Simulation summary

Sc3CoAl3Sn2 (space group P31m), Cd substituting for Al, 1 in 9; r²SCAN; substitution energy: 0.66 eV
rhombohedral aluminium carbide, chromium incorporated on the aluminum sublattice (4-fold site), sublattice concentration 1/36; HSE06; substitution energy: 2.31 eV
La2AgZn4Ge3 (space group C222), indium incorporated on the germanium sublattice (4-fold site), sublattice concentration 1/9; MACE-MPA-0 (machine-learned potential); substitution energy: -0.02 eV
Ti2ZnSn (space group P4/mmm), aluminum incorporated on the tin sublattice, sublattice concentration 1/8; r²SCAN; substitution energy: -0.11 eV
zirconium trisulfide (space group P21/m), bismuth incorporated on the zirconium sublattice, sublattice concentration 1/8; LDA (remark: doubtful: it includes the strain energy of another functional's geometry); substitution energy: 5.41 eV
FeBi2HfO6 (space group P21/c), tin incorporated on the bismuth sublattice, sublattice concentration 1/8; PBEsol; substitution energy: -0.64 eV
RuAsO4 (space group I41md), nitrogen incorporated on the oxygen sublattice (next to 2 As and 1 Ru), sublattice concentration 1/16; r²SCAN; substitution energy: 2.58 eV
MgRu2Ge2 (space group I4/mmm), silver incorporated on the ruthenium sublattice, sublattice concentration 1/10; MACE-MPA-0 (machine-learned potential); substitution energy: 0.79 eV